crystal, system, theory, remark, Ga 2p3/2 core-level shift with respect to the substrate line [eV]
clean (10-10)-oriented GaN surface, "surface Ga atom (bonded to 3 N, and to N of the adsorbate; level with the adsorbate-free surface's top heavy atom) beside intact adsorbed pyridine, surface concentration Γ = 1.01 nm⁻²", PBEsol ΔSCF on r2SCAN+rVV10 geometries, "its lab check passed, but had no case like this", 0.31
bare β-Ga2O3(010), "surface Ga atom (bonded to 4 O; level with the adsorbate-free surface's top heavy atom; one of 2 alike) beside intact adsorbed HCOOH, coverage 0.73 per nm²", HSE06 ΔSCF on r2SCAN+rVV10 geometries, "its lab check passed, but had no case like this; the surface is metastable, as it has a lower form; at best metastable, as a reacted form is lower; a bond of the surface opens", 0.06